First-principles data

* AlCu₂GaSe₄ in C2, monoclinic: PBEsol E − E(I4̄2m ordering) -10.32 meV atom⁻¹
* CuGa2Te4 in Aem2: TM (remark: doubtful: it includes the strain energy of another functional's geometry) E − E(I4̄2m ordering) 5.328 meV atom⁻¹
* BeAg2SnTe4 in P1: r2SCAN-L (remark: doubtful: it includes the strain energy of another functional's geometry) E − E(I4̄2m ordering) 10.40 meV atom⁻¹
* HfPt₄Sb₄Ti₂ in Aem2, orthorhombic: HSE06 E − E(I4̄2m ordering) -4.316 meV atom⁻¹
* Ag₂CdSe₄Sn in I4̄, tetragonal: PBEsol E − E(I4̄2m ordering) -6.134 meV atom⁻¹
* Cu2BiScSe4 in Pmm2: r2SCAN E − E(I4̄2m ordering) 0.294 meV atom⁻¹
* Cd2GeSe4 in Ama2: PBEsol (remark: doubtful: it relaxed to a cell whose proportions differ from the given one's by over 8%) E − E(I4̄2m ordering) 88.45 meV atom⁻¹
* AgGaO₄Zn₂ in C2, monoclinic: r2SCAN+rVV10 (remark: doubtful: it includes the strain energy of another functional's geometry) E − E(I4̄2m ordering) 16.92 meV atom⁻¹